DFT results

## orthorhombic CoCuPtAl2 in Pmn2_1, superlattice with 2/2 periodicity
PBEsol results
mean atomic volume: 13.0 Å3/atom